Simulation summary

inward sulfur diffusion at IrSi(011) (Si-terminated), b < a < c setting, S coverage 1.3 nm⁻², lowest-energy site ≤ 2.15 Å deep → lowest-energy site 2.15–4.3 Å deep / rev-vdW-DF2 + harmonic transition-state theory (remark: not checked against measurements; metastable, as a structure with a displaced host atom lies over 1 eV lower; a whole plane shifted sideways, so it may depend on the slab's size) / log10 of the rate constant in s⁻¹ (200 °C) 0.2 / log10 of the rate constant in s⁻¹ (300 °C) 2.5 / log10 of the rate constant in s⁻¹ (400 °C) 4.1